Relaxed structures from a DFT study of the etch step (*NH)2(*O)SiF + HF(g) + H2O(g) → (*NH)2SiF2 + *OH + H2O(g) (HF breaking the Si-O back bond, with H2O as the proton's relay) on amorphous Si2N2O with 1.7 NH2, 3.4 OH and 3.4 NH per nm²

They can include metastable forms, forms that only their symmetry keeps from distorting, and reference structures, such as a clean host or a free molecule. Many lattices were held, and may come from another functional. Learned potentials proposed many of the starting structures, and made any amorphous part.

A slab (1 F, 23 H, 38 N, 17 O and 35 Si atoms), relaxed in r2SCAN+rVV10 with the first 43 atoms held:
114
Lattice="10.922 0 0 0.0679 10.7905 0 0 0 25" pbc="T T F"
H 0.708 9.594 6
H 10.115 7.177 6.79
N 0.896 10.101 6.853
H 7.609 5.787 6.981
H 4.85 7.588 7.139
H 3.106 3.447 7.18
H 0.412 4.178 7.151
H 6.426 8.573 7.28
H 3.903 5.499 7.486
H 7.761 3.693 7.649
O 9.733 1.228 7.785
H 4.053 0.94 7.923
N 7.094 8.241 7.956
Si 10.594 10.637 7.956
N 2.712 3.195 8.079
Si 4.576 6.609 8.206
Si 7.427 6.565 8.23
Si 10.137 7.73 8.165
N 9.49 9.339 8.226
N 7.232 0.273 8.261
Si 1.631 9.395 8.302
H 3.095 9.39 8.338
N 7.762 3.069 8.437
Si 1.142 3.917 8.402
H 6.286 0.528 8.525
Si 8.35 1.501 8.583
N 0.922 7.84 8.628
Si 3.59 1.934 8.909
Si 7.85 9.495 8.861
N 6.018 6.035 9.082
N 8.939 6.819 9.06
N 0.775 10.541 9.269
N 3.588 7.161 9.469
O 0.424 2.97 9.571
N 1.164 5.246 9.554
Si 1.85 6.815 9.665
O 4.874 2.335 9.835
O 2.588 1.441 10.069
Si 8.107 3.356 10.133
N 8.503 1.684 10.305
N 9.365 4.446 10.44
Si 9.002 6.091 10.548
Si 0.161 4.258 10.594
Si 1.459 0.439 10.608
N 7.652 9.661 10.609
Si 6.164 5.467 10.73
N 6.688 3.829 10.954
Si 3.832 7.172 11.186
Si 7.765 0.541 11.259
Si 5.562 2.573 11.291
O 10.338 6.607 11.291
N 2.101 7.252 11.348
O 2.452 10.03 11.264
N 7.524 6.309 11.393
O 4.797 5.891 11.499
N 0.438 1.039 11.891
N 6.266 1.117 11.976
O 4.386 8.368 12.14
Si 1.806 8.779 12.064
N 0.136 9.108 12.077
O 4.579 3.382 12.278
N 0.422 4.021 12.322
Si 7.96 9.207 12.313
N 8.798 10.726 12.535
Si 10.424 7.639 12.553
Si 10.466 10.613 12.684
Si 0.841 2.42 12.869
Si 8.009 6.411 13.036
N 8.826 7.915 12.972
N 2.455 2.238 13.34
Si 5.915 0.17 13.445
N 6.623 9.324 13.394
Si 3.705 3.36 13.613
Si 10.739 5.071 13.71
N 0.363 6.739 13.706
N 2.307 8.675 13.715
Si 3.982 8.97 13.657
N 4.304 10.672 13.743
N 8.983 5.152 13.761
O 3.226 4.809 14.154
O 10.903 2.147 14.261
N 6.873 6.452 14.295
O 10.716 10.47 14.316
Si 3.258 1.126 14.414
O 6.619 0.943 14.723
Si 6.445 8.097 14.69
N 4.419 2.384 14.833
O 6.819 3.677 14.809
Si 1.37 7.68 14.773
N 4.777 8.208 14.95
Si 7.687 5.047 14.986
N 0.624 4.555 15.14
Si 0.344 0.878 15.228
Si 6.049 2.344 15.358
Si 2.236 5.033 15.444
H 4.252 7.464 15.406
N 2.024 0.662 15.509
H 0.346 3.669 15.533
H 10.778 9.09 15.526
N 2.353 6.689 15.781
O 0.508 8.482 15.905
O 7.396 8.497 15.966
H 7.476 9.446 16.107
H 2.291 10.728 16.192
N 8.065 5.222 16.621
O 10.523 1 16.663
H 9.563 1.069 16.654
F 2.747 4.205 16.698
H 2.167 6.914 16.754
H 8.544 6.057 16.926
N 6.387 2.255 17.032
H 8.315 4.416 17.174
H 6.06 1.434 17.524
H 6.166 3.075 17.583

A slab (2 F, 26 H, 38 N, 18 O and 35 Si atoms), relaxed in r2SCAN+rVV10 with the first 43 atoms held:
119
Lattice="10.922 0 0 0.0679 10.7905 0 0 0 25" pbc="T T F"
H 0.708 9.594 6
H 10.115 7.177 6.79
N 0.896 10.101 6.853
H 7.609 5.787 6.981
H 4.85 7.588 7.139
H 3.106 3.447 7.18
H 0.412 4.178 7.151
H 6.426 8.573 7.28
H 3.903 5.499 7.486
H 7.761 3.693 7.649
O 9.733 1.228 7.785
H 4.053 0.94 7.923
N 7.094 8.241 7.956
Si 10.594 10.637 7.956
N 2.712 3.195 8.079
Si 4.576 6.609 8.206
Si 7.427 6.565 8.23
Si 10.137 7.73 8.165
N 9.49 9.339 8.226
N 7.232 0.273 8.261
Si 1.631 9.395 8.302
H 3.095 9.39 8.338
N 7.762 3.069 8.437
Si 1.142 3.917 8.402
H 6.286 0.528 8.525
Si 8.35 1.501 8.583
N 0.922 7.84 8.628
Si 3.59 1.934 8.909
Si 7.85 9.495 8.861
N 6.018 6.035 9.082
N 8.939 6.819 9.06
N 0.775 10.541 9.269
N 3.588 7.161 9.469
O 0.424 2.97 9.571
N 1.164 5.246 9.554
Si 1.85 6.815 9.665
O 4.874 2.335 9.835
O 2.588 1.441 10.069
Si 8.107 3.356 10.133
N 8.503 1.684 10.305
N 9.365 4.446 10.44
Si 9.002 6.091 10.548
Si 0.161 4.258 10.594
Si 1.455 0.442 10.609
N 7.656 9.654 10.615
Si 6.158 5.463 10.726
N 6.684 3.826 10.956
Si 3.833 7.18 11.188
Si 7.77 0.534 11.255
Si 5.563 2.564 11.294
O 10.338 6.609 11.286
N 2.102 7.258 11.347
O 2.449 10.034 11.267
N 7.519 6.31 11.374
O 4.793 5.891 11.498
N 0.44 1.044 11.893
N 6.26 1.097 11.957
O 4.389 8.378 12.143
Si 1.799 8.784 12.064
N 0.129 9.112 12.08
O 4.61 3.361 12.328
N 0.431 4.02 12.321
Si 7.967 9.21 12.328
Si 10.422 7.64 12.549
N 8.802 10.729 12.538
Si 10.471 10.621 12.7
Si 0.84 2.417 12.882
Si 7.998 6.404 13.011
N 8.822 7.905 12.971
Si 5.922 0.173 13.443
N 2.459 2.234 13.355
N 6.641 9.329 13.435
Si 3.695 3.361 13.638
N 8.982 5.148 13.733
Si 10.742 5.068 13.698
N 0.366 6.735 13.694
N 2.298 8.684 13.715
Si 3.971 8.98 13.661
N 4.312 10.684 13.77
O 3.208 4.81 14.169
N 6.848 6.431 14.249
O 10.891 2.163 14.263
O 10.738 10.484 14.32
Si 3.239 1.123 14.448
O 6.647 1.025 14.653
Si 6.423 8.068 14.683
Si 1.356 7.687 14.77
N 4.396 2.403 14.899
N 4.76 8.197 14.94
O 6.803 3.748 14.965
Si 7.733 5.091 14.991
N 0.603 4.568 15.147
Si 0.296 0.909 15.269
Si 6.036 2.364 15.328
H 4.223 7.464 15.401
N 1.997 0.682 15.53
Si 2.213 5.042 15.459
H 10.784 9.131 15.492
H 0.279 3.722 15.591
N 2.337 6.7 15.786
O 0.458 8.472 15.883
O 7.328 8.406 16.02
H 2.198 0.036 16.287
H 7.562 7.614 16.53
N 8.264 5.454 16.564
H 9.111 6.016 16.577
O 10.435 0.989 16.659
F 2.727 4.221 16.716
H 2.16 6.935 16.758
H 9.791 1.74 16.871
H 7.561 9.817 17.037
N 6.412 2.128 17.052
H 8.449 4.619 17.129
H 7.486 2.501 17.196
F 8.782 2.784 17.231
H 6.574 1.123 17.308
H 8.537 0.065 17.483
O 7.695 10.568 17.647
H 5.788 2.575 17.717

A slab (2 F, 26 H, 38 N, 18 O and 35 Si atoms), relaxed in r2SCAN+rVV10 with the first 43 atoms held:
119
Lattice="10.922 0 0 0.0679 10.7905 0 0 0 25" pbc="T T F"
H 0.708 9.594 6
H 10.115 7.177 6.79
N 0.896 10.101 6.853
H 7.609 5.787 6.981
H 4.85 7.588 7.139
H 3.106 3.447 7.18
H 0.412 4.178 7.151
H 6.426 8.573 7.28
H 3.903 5.499 7.486
H 7.761 3.693 7.649
O 9.733 1.228 7.785
H 4.053 0.94 7.923
N 7.094 8.241 7.956
Si 10.594 10.637 7.956
N 2.712 3.195 8.079
Si 4.576 6.609 8.206
Si 7.427 6.565 8.23
Si 10.137 7.73 8.165
N 9.49 9.339 8.226
N 7.232 0.273 8.261
Si 1.631 9.395 8.302
H 3.095 9.39 8.338
N 7.762 3.069 8.437
Si 1.142 3.917 8.402
H 6.286 0.528 8.525
Si 8.35 1.501 8.583
N 0.922 7.84 8.628
Si 3.59 1.934 8.909
Si 7.85 9.495 8.861
N 6.018 6.035 9.082
N 8.939 6.819 9.06
N 0.775 10.541 9.269
N 3.588 7.161 9.469
O 0.424 2.97 9.571
N 1.164 5.246 9.554
Si 1.85 6.815 9.665
O 4.874 2.335 9.835
O 2.588 1.441 10.069
Si 8.107 3.356 10.133
N 8.503 1.684 10.305
N 9.365 4.446 10.44
Si 9.002 6.091 10.548
Si 0.161 4.258 10.594
Si 1.453 0.444 10.609
N 7.653 9.659 10.62
Si 6.159 5.466 10.726
N 6.688 3.829 10.955
Si 3.835 7.185 11.188
Si 7.767 0.539 11.259
Si 5.562 2.573 11.289
O 10.333 6.608 11.295
N 2.103 7.26 11.347
O 2.443 10.037 11.273
N 7.522 6.308 11.376
O 4.797 5.899 11.497
N 0.423 1.042 11.884
N 6.265 1.115 11.969
O 4.397 8.379 12.146
Si 1.796 8.782 12.067
N 0.124 9.107 12.081
O 4.583 3.394 12.274
N 0.413 4.02 12.325
Si 7.959 9.214 12.338
N 8.795 10.734 12.547
Si 10.412 7.64 12.559
Si 10.465 10.617 12.694
Si 0.824 2.414 12.871
Si 7.984 6.4 13.017
N 8.811 7.904 12.98
N 2.45 2.236 13.298
Si 5.924 0.192 13.454
N 6.648 9.346 13.461
Si 3.667 3.386 13.581
Si 10.737 5.074 13.705
N 0.362 6.741 13.704
N 2.306 8.684 13.716
Si 3.981 8.986 13.662
N 4.317 10.692 13.749
N 8.977 5.157 13.76
O 3.17 4.826 14.119
N 6.813 6.413 14.234
O 10.914 2.147 14.275
O 10.731 10.477 14.316
Si 3.249 1.144 14.392
O 6.623 1.062 14.682
Si 6.428 8.059 14.704
N 4.376 2.435 14.823
Si 1.365 7.688 14.775
O 6.831 3.73 15.012
Si 7.725 5.097 15.006
N 4.767 8.223 14.958
N 0.591 4.569 15.157
Si 0.347 0.877 15.261
Si 5.968 2.401 15.386
Si 2.214 5.039 15.442
H 4.229 7.496 15.429
N 2.042 0.682 15.494
H 0.331 3.662 15.519
H 10.794 9.126 15.513
N 2.342 6.692 15.783
H 7.772 0.319 15.873
O 0.485 8.48 15.895
O 7.351 8.331 16.038
H 2.256 0.011 16.225
H 7.779 7.509 16.364
N 8.311 5.545 16.536
O 8.126 0.039 16.739
O 10.574 0.951 16.693
F 2.744 4.191 16.669
H 9.316 5.554 16.663
H 8.001 9.87 16.728
H 9.651 0.585 16.783
H 2.18 6.923 16.759
N 6.009 2.211 17.113
H 6.737 1.574 17.44
H 7.817 5.195 17.358
H 5.122 1.883 17.485
H 6.207 3.578 17.822
F 6.338 4.472 18.238

A slab (1 F, 23 H, 38 N, 17 O and 35 Si atoms), relaxed in r2SCAN+rVV10 with the first 43 atoms held:
114
Lattice="10.922 0 0 0.0679 10.7905 0 0 0 25" pbc="T T F"
H 0.708 9.594 6
H 10.115 7.177 6.79
N 0.896 10.101 6.853
H 7.609 5.787 6.981
H 4.85 7.588 7.139
H 3.106 3.447 7.18
H 0.412 4.178 7.151
H 6.426 8.573 7.28
H 3.903 5.499 7.486
H 7.761 3.693 7.649
O 9.733 1.228 7.785
H 4.053 0.94 7.923
N 7.094 8.241 7.956
Si 10.594 10.637 7.956
N 2.712 3.195 8.079
Si 4.576 6.609 8.206
Si 7.427 6.565 8.23
Si 10.137 7.73 8.165
N 9.49 9.339 8.226
N 7.232 0.273 8.261
Si 1.631 9.395 8.302
H 3.095 9.39 8.338
N 7.762 3.069 8.437
Si 1.142 3.917 8.402
H 6.286 0.528 8.525
Si 8.35 1.501 8.583
N 0.922 7.84 8.628
Si 3.59 1.934 8.909
Si 7.85 9.495 8.861
N 6.018 6.035 9.082
N 8.939 6.819 9.06
N 0.775 10.541 9.269
N 3.588 7.161 9.469
O 0.424 2.97 9.571
N 1.164 5.246 9.554
Si 1.85 6.815 9.665
O 4.874 2.335 9.835
O 2.588 1.441 10.069
Si 8.107 3.356 10.133
N 8.503 1.684 10.305
N 9.365 4.446 10.44
Si 9.002 6.091 10.548
Si 0.161 4.258 10.594
Si 1.458 0.44 10.606
N 7.649 9.659 10.614
Si 6.163 5.466 10.729
N 6.687 3.829 10.955
Si 3.835 7.179 11.187
Si 7.762 0.539 11.256
Si 5.562 2.569 11.293
O 10.34 6.603 11.289
N 2.104 7.255 11.348
O 2.453 10.035 11.266
N 7.523 6.31 11.388
O 4.798 5.895 11.5
N 0.433 1.041 11.884
N 6.263 1.112 11.971
O 4.39 8.378 12.139
Si 1.808 8.782 12.062
N 0.136 9.107 12.066
O 4.582 3.38 12.285
N 0.423 4.017 12.322
Si 7.958 9.214 12.327
Si 10.424 7.641 12.545
N 8.799 10.731 12.533
Si 10.465 10.613 12.674
Si 0.838 2.413 12.868
Si 8.001 6.417 13.029
N 8.827 7.915 12.969
N 2.453 2.23 13.332
N 6.639 9.338 13.432
Si 5.93 0.187 13.465
Si 3.693 3.362 13.611
Si 10.742 5.072 13.697
N 8.984 5.153 13.746
N 0.364 6.74 13.698
N 2.309 8.683 13.714
Si 3.988 8.979 13.659
N 4.315 10.682 13.761
O 3.199 4.811 14.142
O 10.906 2.143 14.266
N 6.876 6.451 14.292
O 10.728 10.462 14.301
Si 3.254 1.13 14.424
O 6.636 1.019 14.694
Si 6.447 8.1 14.714
Si 1.368 7.686 14.766
N 4.39 2.404 14.853
O 6.739 3.747 14.887
N 4.774 8.202 14.945
Si 7.713 5.046 14.974
N 0.601 4.565 15.149
Si 0.339 0.866 15.228
Si 6.014 2.363 15.383
Si 2.221 5.036 15.44
H 4.246 7.459 15.397
N 2.019 0.669 15.517
H 0.342 3.654 15.501
H 10.772 9.097 15.511
N 2.342 6.691 15.779
O 0.484 8.472 15.894
O 7.341 8.524 16.019
H 2.295 10.766 16.228
H 7.73 7.779 16.493
H 9.548 0.879 16.645
N 8.283 5.23 16.564
O 10.508 0.954 16.658
F 2.736 4.211 16.695
H 9.243 5.525 16.686
H 2.166 6.922 16.752
N 6.309 2.202 17.059
H 8.042 4.513 17.237
H 6.321 1.255 17.416
H 5.789 2.793 17.693
